DFT results

1. amorphous Ga-Zn-O with Ga:Zn = 2:1, O atom (bonded to 2 Ga and 1 Zn; 3.78 Å from the defect) at interstitial H (charge +1; as a hydroxyl; nearest metals Zn at 2.3 Å, Ga at 2.4 Å, Zn at 2.5 Å, Ga at 2.7 Å and Ga at 3.2 Å): r²SCAN (remark: not checked against measurements; a learned potential made the glass; includes a lasting rearrangement of the glass; without the cell's charged background, about 0.2 eV higher per unit of positive charge; with the core hole its sign may differ) initial-state O 1s binding energy relative to the average for oxygen in the defect-free film -0.05 eV, change in the atom's initial-state O 1s binding energy on introducing the defect -0.07 eV
2. Ga₂O₃ in the amorphous state, O atom (bonded to 3 Ga; 2.82 Å from the defect) at interstitial H (charge -1; as H on metal; nearest metals Ga at 1.6 Å, Ga at 2.0 Å, Ga at 3.1 Å, Ga at 3.6 Å and Ga at 3.6 Å): r²SCAN (remark: not checked against measurements; a learned potential made the glass; usually not the lowest form at this charge; without the cell's charged background, about 0.2 eV higher per unit of positive charge; with the core hole its sign may differ) initial-state O 1s binding energy relative to the average for oxygen in the defect-free film -0.18 eV, change in the atom's initial-state O 1s binding energy on introducing the defect -0.17 eV
3. amorphous In-Ga-Zn oxide (In:Ga:Zn = 1:2:1), O atom (bonded to 2 In and 2 Zn; 2.84 Å from the defect) at interstitial H (charge +1; as a hydroxyl; nearest metals Zn at 2.3 Å, In at 2.4 Å, Ga at 2.6 Å, In at 2.6 Å and Ga at 2.8 Å): r²SCAN (remark: not checked against measurements; a learned potential made the glass; without the cell's charged background, about 0.2 eV higher per unit of positive charge; with the core hole its sign may differ) initial-state O 1s binding energy relative to the average for oxygen in the defect-free film 0.18 eV, change in the atom's initial-state O 1s binding energy on introducing the defect 0.27 eV
4. amorphous oxide with a metal composition of In:Ga:Zn = 2:3:1, O atom (bonded to 1 In and 2 Ga; to 1 In, 1 Ga and 1 Zn without the defect; 2.62 Å from the defect) at interstitial H (charge -1; as H on metal; nearest metals Zn at 1.6 Å, Ga at 1.7 Å, Ga at 3.2 Å, Ga at 3.5 Å and Zn at 3.6 Å): r²SCAN (remark: not checked against measurements; a learned potential made the glass; usually not the lowest form at this charge; without the cell's charged background, about 0.2 eV higher per unit of positive charge; with the core hole its sign may differ) initial-state O 1s binding energy relative to the average for oxygen in the defect-free film -0.23 eV, change in the atom's initial-state O 1s binding energy on introducing the defect 0.03 eV
5. amorphous oxide with a metal composition of In:Ga:Zn = 1:4:1, O atom (bonded to 2 In, 1 Ga and 1 Zn; 3.67 Å from the defect) at interstitial H (charge +1; as a hydroxyl; nearest metals Ga at 2.3 Å, Ga at 2.4 Å, Ga at 2.7 Å, Ga at 3.0 Å and Ga at 3.0 Å): r²SCAN (remark: not checked against measurements; a learned potential made the glass; without the cell's charged background, about 0.2 eV higher per unit of positive charge; with the core hole its sign may differ) initial-state O 1s binding energy relative to the average for oxygen in the defect-free film 0.29 eV, change in the atom's initial-state O 1s binding energy on introducing the defect 0.00 eV
6. amorphous In-Zn oxide (In:Zn = 2:1), O atom (bonded to 3 In and 1 Zn; 3.55 Å from the defect) at an O vacancy (charge +2; the missing O was bonded to 2 In and 1 Zn; nearest metals In at 2.4 Å, Zn at 2.6 Å, In at 2.8 Å, In at 3.0 Å and In at 3.1 Å): r²SCAN (remark: not checked against measurements; a learned potential made the glass; without the cell's charged background, about 0.2 eV higher per unit of positive charge; with the core hole its sign may differ) initial-state O 1s binding energy relative to the average for oxygen in the defect-free film -0.31 eV, change in the atom's initial-state O 1s binding energy on introducing the defect -0.11 eV
7. amorphous oxide with a metal composition of In:Ga:Zn = 1:1:4, O atom (bonded to 2 In and 2 Zn; 3.98 Å from the defect) at interstitial H (charge -1; as H on metal; nearest metals Zn at 1.8 Å, Ga at 1.8 Å, Zn at 2.2 Å, Zn at 2.5 Å and Zn at 2.7 Å): r²SCAN (remark: not checked against measurements; a learned potential made the glass; usually not the lowest form at this charge; without the cell's charged background, about 0.2 eV higher per unit of positive charge; with the core hole its sign may differ) initial-state O 1s binding energy relative to the average for oxygen in the defect-free film 0.42 eV, change in the atom's initial-state O 1s binding energy on introducing the defect 0.15 eV
8. amorphous oxide with a metal composition of In:Ga:Zn = 2:1:3, O atom (bonded to 2 In, 1 Ga and 1 Zn; 3.28 Å from the defect) at an O vacancy (charge +2; the missing O was bonded to 1 In, 1 Ga and 2 Zn; nearest metals Zn at 2.2 Å, Ga at 2.3 Å, Zn at 2.4 Å, In at 2.6 Å and Zn at 3.4 Å): r²SCAN (remark: not checked against measurements; a learned potential made the glass; without the cell's charged background, about 0.2 eV higher per unit of positive charge; with the core hole its sign may differ) initial-state O 1s binding energy relative to the average for oxygen in the defect-free film 0.09 eV, change in the atom's initial-state O 1s binding energy on introducing the defect 0.07 eV
9. amorphous In-Zn-O with In:Zn = 5:1, O atom (neighbours In at 2.05 Å (which has 5 O), In at 2.16 Å (5 O), Zn at 2.16 Å (5 O), Zn at 2.30 Å (4 O); 2.85 Å from the defect) at an O vacancy holding one H (charge +1; as H on metal; the missing O was bonded to 2 In and 1 Zn; nearest metals Zn at 1.9 Å, In at 2.2 Å, In at 2.5 Å, Zn at 3.2 Å and In at 3.2 Å): r²SCAN (remark: not checked against measurements; a learned potential made the glass; without the cell's charged background, about 0.2 eV higher per unit of positive charge; with the core hole its sign may differ) initial-state O 1s binding energy relative to the average for oxygen in the defect-free film 0.06 eV, change in the atom's initial-state O 1s binding energy on introducing the defect 0.38 eV
10. amorphous Ga-Zn oxide (Ga:Zn = 1:5), O atom (bonded to 2 Ga and 1 Zn; 3.01 Å from the defect) at an O vacancy holding one H (charge -1; as H on metal; the missing O was bonded to 2 Ga and 1 Zn; nearest metals Ga at 1.4 Å, Ga at 1.6 Å, Zn at 1.7 Å, Zn at 3.2 Å and Zn at 3.3 Å): r²SCAN (remark: not checked against measurements; a learned potential made the glass; it may ionize in a larger cell; metals trap two of the electrons, and in HSE06 such forms are almost never as stable as charge +1; without the cell's charged background, about 0.2 eV higher per unit of positive charge; with the core hole its sign may differ) initial-state O 1s binding energy relative to the average for oxygen in the defect-free film -0.31 eV, change in the atom's initial-state O 1s binding energy on introducing the defect -0.33 eV
11. amorphous In-Ga-Zn oxide (In:Ga:Zn = 1:1:2), O atom (bonded to 2 Ga and 1 Zn; 3.37 Å from the defect) at an O vacancy with one H 2.2 Å away (charge -1; as H on metal; the missing O was bonded to 2 Ga and 1 Zn; the metals nearest to the vacant site are Ga at 1.6 Å, Zn at 1.7 Å, Ga at 2.7 Å, Zn at 3.1 Å and Zn at 3.2 Å): r²SCAN (remark: not checked against measurements; a learned potential made the glass; metals trap two of the electrons, and in HSE06 such forms are almost never as stable as charge +1; includes a lasting rearrangement of the glass; without the cell's charged background, about 0.2 eV higher per unit of positive charge; with the core hole its sign may differ) initial-state O 1s binding energy relative to the average for oxygen in the defect-free film 0.01 eV, change in the atom's initial-state O 1s binding energy on introducing the defect -0.55 eV
12. amorphous In-Ga-Zn oxide (In:Ga:Zn = 1:3:6), O atom (bonded to 2 In and 2 Zn; 3.58 Å from the defect) at interstitial H (charge -1; as a hydroxyl; nearest metals Ga at 2.3 Å, Zn at 2.3 Å, Zn at 2.6 Å, Zn at 2.7 Å and Zn at 2.8 Å): r²SCAN (remark: not checked against measurements; a learned potential made the glass; metals trap two of the electrons, and in HSE06 such forms are almost never as stable as charge +1; without the cell's charged background, about 0.2 eV higher per unit of positive charge; with the core hole its sign may differ) initial-state O 1s binding energy relative to the average for oxygen in the defect-free film 0.14 eV, change in the atom's initial-state O 1s binding energy on introducing the defect -0.04 eV